When lanthanum yttrium scandium sulfide (La₄Y₃ScS₈) (space group No. 166) is calculated with DFT-r2SCAN, the interband contribution to ε2 at 3 eV is 1.7 and the interband contribution to ε2 at 5 eV is 4.8. We ran DFT-r2SCAN on Ba2YB18 (space group P4/mmm) and found that its interband contribution to ε2 at 0.5 eV is 2.8, its interband contribution to ε2 at 0.75 eV is 16, its interband contribution to ε2 at 1 eV is 6.1, its interband contribution to ε2 at 1.25 eV is 2.2, its interband contribution to ε2 at 1.5 eV is 1.1 and its interband contribution to ε2 at 2 eV is 0.96. When Zn₃SeS₂ (space group No. 9) is calculated with DFT-r2SCAN, the electron effective mass at 19° from the c axis is 0.18 m_e, the conduction-band effective mass 19° off the bc-plane normal is 0.18 m_e and the conduction-band effective mass along b is 0.18 m_e. When MnFeSi₂O₆ (space group No. 15) is calculated with r2SCAN+U, the conduction-band effective mass along b is 0.55 m_e, the me* along [101̄] is 0.56 m_e and the electron effective mass me* at 24° from the (001) normal is 0.68 m_e. We ran DFT-r2SCAN on the La-Y-Cu compound LaY₃Cu₂ (space group No. 123) and found that its Fermi-level DOS projected onto La 5d orbitals (per eV per La atom) is 1.57, its Fermi-level DOS projected onto La 4f orbitals (per eV per La atom) is 0.17, its Fermi-level DOS projected onto Y 4d orbitals (per eV per Y atom) is 0.94 and its Fermi-level DOS projected onto Cu 3d orbitals (per eV per Cu atom) is 0.10. We ran DFT-r2SCAN on Zr₃CP (space group No. 63) and found that its plasma energy is 3.17 eV, its rms electron group velocity at EF is 4.13 ×10⁵ m/s, its interconnect figure of merit ρλ is 20.7 ×10⁻¹⁶ Ω m², its minimum unscreened plasma frequency is 2.66 eV, its largest principal value of ωp is 3.99 eV and its electrical resistivity times electron mean free path (ρ·λ) for transport along the best axis is 14.0 ×10⁻¹⁶ Ω m². When Cs2KNaSe2 (space group Ibam) is calculated with r2SCAN+rVV10, the electric field gradient (EFG) Vzz at cesium nuclei is 4.55 ×10²¹ V/m², the EFG asymmetry (Cs) is 0.41, the magnitude of CQ(Cs) is 0.378 MHz, the highest ν_NQR(Cs) is 0.080 MHz, the electric field gradient (EFG) Vzz at potassium nuclei is -1.46 ×10²¹ V/m² and the EFG asymmetry (K) is 0.06. We ran DFT-r2SCAN on BaCuMgF7 (space group P21/c) and found that its occupation n_5p per Ba atom is 6.0, its VBM-referenced center of mass of the occupied Ba 5p partial DOS is -8.59 eV, its occupation n_3d per Cu atom is 8.7, its VBM-referenced center of mass of the occupied Cu 3d partial DOS is -3.36 eV, its occupation n_2p per F atom is 5.7 and its VBM-referenced center of mass of the occupied F 2p partial DOS is -1.94 eV. We ran DFT-r2SCAN on zirconium gold zinc carbide (Zr₄AuZnC₂) (space group No. 187) and found that its absorption cross section per particle volume (C_abs/V) for a small sphere immersed in water, 400 to 700 nm is 15 μm²/μm³ and its absorption cross section per particle volume (C_abs/V) for a small sphere immersed in water, 700 to 1350 nm is 8.0 μm²/μm³. When Cu₂CdGeSeS₃ (space group No. 8) is calculated with DFT-HSE06, the computed lowest direct bandgap is 1.41 eV and the computed band-gap energy (incl. SOC) is 1.41 eV. We ran r2SCAN+U shifted to the HSE06 gap on Y2ScVO6 (space group R3) and found that its long-wavelength refractive index is 2.00, its ε_inf is 4.01, its refractive index at 589 nm is 2.04, its long-wavelength Δn is 0.048, its Δn at 589 nm is 0.049 and its νd is 35. We ran r2SCAN+rVV10 on Sn2Sb2Te5 (space group P-3m1) and found that its electric field gradient (EFG) Vzz at tin nuclei is 0.141 ×10²¹ V/m², its EFG asymmetry (Sn) is 0.00, its electric field gradient (EFG) Vzz at antimony nuclei is -1.11 ×10²¹ V/m², its EFG asymmetry (Sb) is 0.00, its magnitude of CQ(Sb) is 14.6 MHz and its highest ν_NQR(Sb) is 4.38 MHz.